Within transition-state theory on r2SCAN+rVV10 (no better than guessing on published processes), the initial uptake of Mo(C6H6)2 after the inhibitor bis(dimethylamino)dimethylsilane (100 Pa; a layer with a one-molecule gap in each cell wherever it stays) on clean TiN(100) versus amorphous SiO2 with a surface OH density of 4.1 per nm² (partial pressure of the precursor: 10 Pa) (remark: this method missed its lab check on sticking probabilities; first steps on ideal surfaces, not a film's selectivity; one patch of a glass that a learned potential made; the slab has a lower form; this approach missed its lab check on selectivity; uptake on SiO2 is rough; uptake on TiN(100) is rough) is found to have a log10 of the uptake rate on TiN(100) over that on SiO2 (150 °C) of 8.8 and a log10 of the uptake rate on TiN(100) over that on SiO2 (250 °C) of 7.3. Bi adatom on a free-standing 1H-WSe2 monolayer containing a single top-layer Se vacancy was studied in HSE06+rVV10 on r2SCAN+rVV10 geometries (remark: not checked against measurements), where its barrier to pass through the sheet from where it lands (from above) equals 7.68 eV and its barrier to pass through the sheet from where it lands (from below) equals 4.64 eV. O2 adsorbed on Ru(0001) precovered with 0.6 cymene per nm² (1.59 nm² cell, cymene: p-cymene) was studied in rev-vdW-DF2 (remark: an adsorbed state may be short-lived), where its net Bader charge on the adsorbate equals -0.84 e, its work function change on adsorption equals 0.17 eV and its highest harmonic wavenumber of the adsorbate equals 632 cm-1. gaseous Al(SiMe3)Cl2 (name: dichloro(trimethylsilyl)aluminium) was studied in ωB97M-V//ωB97X-D3(BJ), where its Al 3p share of the extra electron's orbital in the relaxed anion equals 46 %, its Al 3s share of the extra electron's orbital in the relaxed anion equals 20 %, its Cl 3p share of the extra electron's orbital in the relaxed anion equals 12 %, its Si 3p share of the extra electron's orbital in the relaxed anion equals 6 %, its share of the extra electron's orbital in the relaxed anion that lies outside the free atoms' occupied shells equals 9 % and its root-mean-square radius of the extra electron's orbital in the relaxed anion equals 2.2 Å. An O atom (bonded to 3 In and 1 Zn; 2.95 Å from the defect) at interstitial H (charge -1; as a hydroxyl; nearest metals Zn at 2.4 Å, Zn at 2.4 Å, In at 2.7 Å, In at 2.7 Å and Ga at 2.7 Å) in a-InGaZnO (In:Ga:Zn = 5:1:3) was studied in r²SCAN (remark: not checked against measurements; a learned potential made the glass; it may ionize in a larger cell; metals trap two of the electrons, and in HSE06 such forms are almost never as stable as charge +1; without the cell's charged background, about 0.2 eV higher per unit of positive charge; with the core hole its sign may differ), where its initial-state O 1s binding-energy shift (relative to its element's mean in the defect-free film) equals 0.09 eV and its initial-state O 1s binding-energy shift (relative to the same atom without the defect) equals 0.11 eV. Within binary-encounter-Bethe (BEB) theory on Hartree-Fock orbitals with an ωB97M-V threshold, gaseous SnCl3(NCO) (name: trichloro(isocyanato)tin) (remark: not checked against measurements) is found to have an electron-impact ionization rate coefficient (Maxwellian electrons, kT = 2 eV) of 1.4e-16 m³/s, an electron-impact ionization rate coefficient (Maxwellian electrons, kT = 3 eV) of 1.7e-15 m³/s, an electron-impact ionization rate coefficient (Maxwellian electrons, kT = 5 eV) of 1.5e-14 m³/s and an electron-impact ionization rate coefficient (Maxwellian electrons, kT = 10 eV) of 9.2e-14 m³/s. An O atom (bonded to 3 Ga; 2.38 Å from the defect) at an O vacancy holding two H (charge 0; as two H on metals; the missing O was bonded to 3 Ga; nearest metals Ga at 1.8 Å, Ga at 1.8 Å, Ga at 2.5 Å, Ga at 3.1 Å and Ga at 3.5 Å) in amorphous Ga2O3 was studied in r²SCAN (remark: such values missed their lab check; a learned potential made the glass), where its quadrupole coupling C_Q of ¹⁷O equals 6.88 MHz and its field-gradient asymmetry η equals 0.14. Within scalar-relativistic r2SCAN, a free neutral Pt atom (lowest spin-unrestricted state found) (remark: lacks spin-orbit coupling, which matters here) is found to have a net number of unpaired spins of 2.